Simulation summary

crystal; system; functional; remark; solute binding energy at the most stable site relative to a substitutional site in bulk Ir, negative if bound [eV]
Ta at the Σ3 (112)[1-10] symmetric tilt grain boundary in fcc Ir; one solute atom per 0.72 nm²; RPBE; the same calculation in r2SCAN missed its lab check; 0.14